Simulation summary

Crystal & Space group & Functional & Result & lab value \\
\hline
LaBeSi & P-6m2 & DFT (LDA) & volume per atom 19.2 A^3/atom & - \\
Li$_2$SnSe$_3$ & Cc & DFT (r2SCAN) & calculated density 3.97 g/cm^3; ΔE vs. competing phases -17 meV per atom; crystal binding energy relative to isolated atoms 3.30 eV per atom & Li2SnSe3 (monoclinic): density = 4.078 g/cm³ (single crystal, calculated from X-ray cell) \\
antimony thiophosphate (SbPS$_4$) & P$\bar{1}$ & DFT (r2SCAN) & high-frequency dielectric constant 6.79 & - \\
W$_3$Be$_2$B$_2$ & Immm & DFT (r2SCAN) & net spin moment 0.00 μ_B/atom & - \\
anti-CdI2-type dititanium oxide & P$\bar{3}$m1 & r²SCAN+rVV10 & largest principal plasma frequency 4.80 eV; difference between the maximum and minimum plasma frequencies 1.60 eV & - \\
PdPt$_3$S$_4$ & Fmmm & DFT (r2SCAN) & net spin moment 0.00 μ_B/atom & - \\
lithium tetrafluoroaluminate (LiAlF$_4$) & I$\bar{4}$ & r²SCAN+rVV10 & calculated density 1.44 g/cm^3; ΔE vs. competing phases 168 meV per atom; crystal binding energy relative to isolated atoms 5.00 eV per atom & - \\
SrLaCd$_2$Ge$_2$ & P$\bar{3}$m1 & DFT (r2SCAN) & calculated density 6.22 g/cm^3; ΔE vs. competing phases 32 meV per atom; crystal binding energy relative to isolated atoms 3.21 eV per atom; N(E$_F$) 0.40 per eV per atom & - \\